Computed values

With r2SCAN+rVV10 with HSE06 band edges, we obtain for Ge(100) (Fd-3m) grown on AuBr(001) (P42/ncm) a VBO (Ge − AuBr) of 1.77 eV and a CBO (Ge − AuBr) of -0.07 eV.